Simulation summary

Compound; Space group; Theory; Bulk elastic modulus [GPa]
MnCoGe; P-62m; DFT-r2SCAN; 141